{"formula": "SrPtAgGe2", "sg": "I-4m2", "xc": "HSE06 hybrid DFT", "computed band gap Eg [eV]": 0.00}
{"formula": "Cd2SeTe", "sg": "R-3m", "xc": "DFT-LDA", "computed band gap Eg [eV]": 0.00}
{"formula": "Sr2Zn2In2CdGa3", "sg": "#5", "xc": "GGA-PBEsol", "computed band gap Eg [eV]": 0.00}
{"formula": "Si2CGe", "sg": "#115", "xc": "SCAN+rVV10", "remark": "doubtful: the gap is so narrow that the bands may be crossed or inverted", "computed band gap Eg [eV]": 0.06}